First-principles data

| Crystal | Case | Functional | Remark | Desorption energy of the volatile etch product [eV] |
|---|---|---|---|---|
| α-AlF3(01-12) with one extra AlF3 formula unit | reaction Al(CF3COO)2* + F* → AlF(CF3COO)2(g) at the added Al atom (originally bonded to 5 F), 1.92 nm² cell | rev-vdW-DF2//r²SCAN+rVV10 | not checked against measurements | 3.76 |
| fluorinated (111)-oriented slab of bixbyite Y2O3 with 3.1 × 10¹⁴ fluorine atoms per cm² | reaction YH* + 2 F* → Y vacancy + YHF2(g) at a top Y atom (originally bonded to 3 O and 3 F), 1.94 nm² cell | ωB97M-V//r²SCAN+rVV10 | not checked against measurements | 8.92 |
| α-PdCl2, (110) surface | reaction Pd(Me2amd)* + Cl* → Pd vacancy + PdCl(Me2amd)(g) (Me2amd = N,N'-dimethylacetamidinate) at a top Pd atom (originally bonded to 4 Cl), 1.55 nm² cell | r²SCAN+rVV10 | not checked against measurements | 4.32 |
| fluorinated (-111)-oriented slab of monoclinic ZrO2 with 18.0 × 10¹⁴ fluorine atoms per cm² | reaction Zr(hfac)* + 3 F* → Zr vacancy + ZrF3(hfac)(g) at a top Zr atom (originally bonded to 6 F; already out on the surface, 6.4 Å from its lattice site), in a rebuilt form of the surface, 1.33 nm² cell | HSE06-D3(BJ)//r²SCAN+rVV10 | not checked against measurements; the surface has many rebuilt forms, and lower ones may exist; the surface is metastable, as it has a lower form | 2.74 |
| β-ZrF4(100) carrying one extra ZrF4 formula unit | reaction Zr(dmae)3* + F* → ZrF(dmae)3(g) (dmae = 2-dimethylaminoethoxide) at the added Zr atom (originally bonded to 6 F), 1.54 nm² cell | RPBE//r²SCAN+rVV10 | not checked against measurements | -0.67 |
| fluorine-passivated β-Ga2O3(010) with 11.6 fluorine atoms per nm² | reaction Ga(NH2)3* → Ga vacancy + Ga(NH2)3(g) at a top Ga atom (originally bonded to 3 F and 2 O), 1.37 nm² cell | r²SCAN+rVV10 | not checked against measurements; a state may be metastable; the surface is metastable, as it has a lower form | 6.35 |
| LaCl3(10-10) surface | reaction La(Me2amd)* + 2 Cl* → La vacancy + LaCl2(Me2amd)(g) (Me2amd = N,N'-dimethylacetamidinate) at a top La atom (originally bonded to 8 Cl), 1.96 nm² cell | ωB97M-V//r²SCAN+rVV10 | not checked against measurements | 5.08 |
| GaF3(01-12) at its fivefold site | reaction Ga(CO)2* + 3 F* → Ga vacancy + GaF3(CO)2(g) at a top Ga atom (originally bonded to 5 F), 2.01 nm² cell | rev-vdW-DF2//r²SCAN+rVV10 | not checked against measurements; a state may be metastable | 2.42 |
| ScF3(100) at its fivefold site | reaction Sc(dmae)2* + F* → Sc vacancy + ScF(dmae)2(g) (dmae = 2-dimethylaminoethoxide) at a top Sc atom (originally bonded to 5 F), 1.62 nm² cell | HSE06-D3(BJ)//r²SCAN+rVV10 | not checked against measurements; a state may be metastable; includes a rearrangement of the surface; the vacancy's form may be peculiar to r2SCAN+rVV10 | 6.34 |